First-principles data

* hydrogen transfer to the surface (SiH<sub>3</sub>Cl* → SiH<sub>2</sub>Cl* + H*) on Si-terminated C54-TiSi<sub>2</sub>(111) with an initial Ti adatom density of 17.6 nm⁻², surface cell area 1.36 nm²: harmonic transition-state theory on RPBE//rev-vdW-DF2 (remark: the program warned about an electronic state; an adsorbed state may be short-lived; the path may rise further; only an estimate, as no saddle converged; may be too fast, as any rise to the separated fragments isn't counted; a reactant or product has no intact minimum; further bonds break past the saddle) log10 of the site-normalized backward rate constant in s⁻¹ at unit coverages, 300 °C -10.0
* the reaction CH3C(CH2)NH2* → CH2C(CH2)NH2* + H* on Mo/N-terminated β-Mo2N(001): harmonic transition-state theory on r2SCAN+rVV10//rev-vdW-DF2 (remark: the same calculation in rev-vdW-DF2 missed its lab check on barriers; the program warned about an electronic state) log10 of the site-normalized backward rate constant in s⁻¹ at unit coverages, 300 °C 4.1
* reaction H2O* + O* → 2 OH* on Mo/Si-terminated tetragonal MoSi2(110): harmonic transition-state theory on optB88-vdW//rev-vdW-DF2 (remark: the same calculation in rev-vdW-DF2 missed its lab check on barriers) log10 of the site-normalized backward rate constant in s⁻¹ at unit coverages, 300 °C 11.7
* NbBr(a) → Nb(a) + Br(a) dissociation step on the Si-terminated NbSi<sub>2</sub>(10-12) facet: harmonic transition-state theory on optB88-vdW//rev-vdW-DF2 (remark: the same calculation in rev-vdW-DF2 missed its lab check on barriers; the surface itself rearranges) log10 of the site-normalized backward rate constant in s⁻¹ at unit coverages, 300 °C 10.4
* the reaction CuCl* → Cu* + Cl* on Al-terminated θ-CuAl2(001) precovered with 15.7 Al per nm², 1.46 nm² cell: harmonic transition-state theory on optB88-vdW//rev-vdW-DF2 (remark: the same calculation in rev-vdW-DF2 missed its lab check on clean surfaces' barriers; the surface itself rearranges; an adsorbed state may be short-lived) log10 of the site-normalized backward rate constant in s⁻¹ at unit coverages, 300 °C 8.1
* reaction Mo(CH3C(CH2)(CH3)N)((CH3)3CN)Cl2* → Mo((CH3)3CN)Cl2* + CH3C(CH2)(CH3)N* on Mo(110): harmonic transition-state theory on rev-vdW-DF2 (remark: this method missed its lab check on barriers; a bond is so stretched that an adsorbate may be little more than its pieces; the barrier may be far too high, as the path may not begin at the reactant's lowest pose; further bonds break past the saddle) log10 of the site-normalized backward rate constant in s⁻¹ at unit coverages, 300 °C 6.3
* H-transfer step from adsorbed SiH<sub>2</sub> to the Ni(111) surface, SiH<sub>2</sub>* → SiH* + H*: harmonic transition-state theory on rev-vdW-DF2 (remark: this method missed its lab check on barriers) log10 of the site-normalized backward rate constant in s⁻¹ at unit coverages, 300 °C 10.3
* Zn(C<sub>2</sub>H<sub>5</sub>)Cl* → ZnCl* + C<sub>2</sub>H<sub>5</sub>* on Rh(111): harmonic transition-state theory on optB88-vdW//rev-vdW-DF2 (remark: the same calculation in rev-vdW-DF2 missed its lab check on barriers; only an estimate, as no saddle converged; a reactant or product has no intact minimum) log10 of the site-normalized backward rate constant in s⁻¹ at unit coverages, 300 °C 6.9
* CH<sub>3</sub>NH(ads) → CH<sub>3</sub>N(ads) + H(ads) on Si-terminated PtSi(011) (axes b < a < c): harmonic transition-state theory on optB88-vdW//rev-vdW-DF2 (remark: the same calculation in rev-vdW-DF2 missed its lab check on barriers; the surface itself rearranges) log10 of the site-normalized backward rate constant in s⁻¹ at unit coverages, 300 °C 3.1
* Al(CH<sub>2</sub>CHCH<sub>2</sub>)I<sub>2</sub>(ads) → AlI<sub>2</sub>(ads) + CH<sub>2</sub>CHCH<sub>2</sub>(ads) on mixed-terminated (Al/Co) CoAl(110): harmonic transition-state theory on rev-vdW-DF2 (remark: this method missed its lab check on barriers; a bond is so stretched that an adsorbate may be little more than its pieces; only an estimate, as no saddle converged) log10 of the site-normalized backward rate constant in s⁻¹ at unit coverages, 300 °C 3.5
* NH<sub>3</sub>(ads) → NH<sub>2</sub>(ads) + H(ads) on acetylacetonate-covered Ir(111) (3.1 ligands/nm²), 1.61 nm² cell, acac: acetylacetonate: harmonic transition-state theory on r2SCAN+rVV10//rev-vdW-DF2 (remark: the same calculation in rev-vdW-DF2 missed its lab check on clean surfaces' barriers; the layer rearranges into a lower form than its reference; the layer has a lower arrangement that the search missed; the search may have missed a lower arrangement of the layer) log10 of the site-normalized backward rate constant in s⁻¹ at unit coverages, 300 °C 8.5
* dissociation of adsorbed SiH<sub>2</sub>SiH<sub>2</sub> into 2 adsorbed SiH<sub>2</sub> on Si-terminated IrSi(011) (lattice parameters b < a < c): harmonic transition-state theory on RPBE//rev-vdW-DF2 log10 of the site-normalized backward rate constant in s⁻¹ at unit coverages, 300 °C 2.0
* surface reaction SiHOCH<sub>3</sub>_ads → CH<sub>3</sub>O_ads + SiH_ads on TaSi<sub>2</sub>(10-12), Si termination: harmonic transition-state theory on RPBE//rev-vdW-DF2 log10 of the site-normalized backward rate constant in s⁻¹ at unit coverages, 300 °C 8.8
* surface reaction MoF₅(ads) + SiI₃(ads) → MoF₄(ads) + SiFI₃(ads) on Si-terminated Mo₃Si(110): harmonic transition-state theory on optB88-vdW//rev-vdW-DF2 (remark: the same calculation in rev-vdW-DF2 missed its lab check on barriers; a bond is so stretched that an adsorbate may be little more than its pieces) log10 of the site-normalized backward rate constant in s⁻¹ at unit coverages, 300 °C -4.7
* reaction chain-C6* → CCCCC* + C* on Co/Si-terminated CoSi(100), chain-C6: a chain of bare carbon atoms: harmonic transition-state theory on optB88-vdW//rev-vdW-DF2 (remark: the same calculation in rev-vdW-DF2 missed its lab check on barriers; the surface itself rearranges; the barrier may be far too high, as the path may not begin at the reactant's lowest pose) log10 of the site-normalized backward rate constant in s⁻¹ at unit coverages, 300 °C 8.2
* reaction Al(dmap)(CH3)2* → Al(dmap)(CH3)* + CH3* on Al/Ni-terminated NiAl(110), dmap: 1-dimethylamino-2-propoxide: harmonic transition-state theory on RPBE//rev-vdW-DF2 log10 of the site-normalized backward rate constant in s⁻¹ at unit coverages, 300 °C 8.1, log10 of the probability of reaction per surface impingement from the gas at 300 °C -12.2
* reaction Ti(N(CH3)2)2Cl* + AlH(CH3)2Cl* → TiH(N(CH3)2)2Cl* + Al(CH3)2Cl* on Al-terminated Al3Ti(110): harmonic transition-state theory on optB88-vdW//rev-vdW-DF2 (remark: the same calculation in rev-vdW-DF2 missed its lab check on barriers; an adsorbate has partly split; only an estimate, as no saddle converged) log10 of the site-normalized backward rate constant in s⁻¹ at unit coverages, 300 °C 8.1
* the reaction H2* → 2 H* on Ru(0001) precovered with 3.9 C2H5 per nm², 1.02 nm² cell: harmonic transition-state theory on rev-vdW-DF2 (remark: this method missed its lab check on clean surfaces' barriers) log10 of the site-normalized backward rate constant in s⁻¹ at unit coverages, 300 °C 7.5, log10 of the reactive sticking probability at 300 °C, assuming no blocking by the layer 0.0
* step CuCl* + Si* ⟶ SiCl* + Cu* on the Cu(111) slab: harmonic transition-state theory on r2SCAN+rVV10//rev-vdW-DF2 (remark: the same calculation in rev-vdW-DF2 missed its lab check on barriers; the saddle is only one stage's, and another may be higher; DFT didn't follow the whole path) log10 of the site-normalized backward rate constant in s⁻¹ at unit coverages, 300 °C 11.9
* the reaction cyclo[CCCHCHCH]* → CCHCHCHC* on Si-terminated NiSi2(111): harmonic transition-state theory on optB88-vdW//rev-vdW-DF2 (remark: the same calculation in rev-vdW-DF2 missed its lab check on barriers; the surface itself rearranges) common logarithm of the rate constant of the back reaction in s⁻¹ at 300 °C 0.8
* the reaction SiCl3N(C(CH3)(NCH3))(CH3)* → Me-amd* + SiCl3* on Si-terminated MnP-type RhSi(011) (axes b < a < c), Me-amd: N,N'-dimethylacetamidinate: harmonic transition-state theory on rev-vdW-DF2 (remark: this method missed its lab check on barriers; a lower path, on which other bonds change too, may exist; only an estimate, as no saddle converged) log10 of the site-normalized backward rate constant in s⁻¹ at unit coverages, 300 °C -8.8, log10 of the probability of reaction per surface impingement from the gas at 300 °C -6.7
* Al–Cl bond cleavage in Al(CH<sub>3</sub>CH(CH<sub>2</sub>)CH<sub>3</sub>)2Cl* to give Al(CH<sub>3</sub>CH(CH<sub>2</sub>)CH<sub>3</sub>)2* and Cl* on the Al-terminated (110) surface of Al<sub>3</sub>Ta: harmonic transition-state theory on rev-vdW-DF2 (remark: this method missed its lab check on barriers) log10 of the site-normalized backward rate constant in s⁻¹ at unit coverages, 300 °C 11.6, log10 of the probability of reaction per surface impingement from the gas at 300 °C 0.0
* dissociation of adsorbed AlH<sub>2</sub>F into adsorbed AlH<sub>2</sub> and an adsorbed F atom on Al-terminated γ-TiAl(110): harmonic transition-state theory on rev-vdW-DF2 (remark: this method missed its lab check on barriers) log10 of the site-normalized backward rate constant in s⁻¹ at unit coverages, 300 °C 11.8, log10 of the probability of reaction per surface impingement from the gas at 300 °C 0.0
* O-transfer step from adsorbed WOI to the W(110) surface, WOI* → WI* + O*: harmonic transition-state theory on optB88-vdW//rev-vdW-DF2 (remark: the same calculation in rev-vdW-DF2 missed its lab check on barriers; a pose with a barely broken bond is lower; a lower minimum than the products' lies just after the saddle) log10 of the site-normalized backward rate constant in s⁻¹ at unit coverages, 300 °C 6.9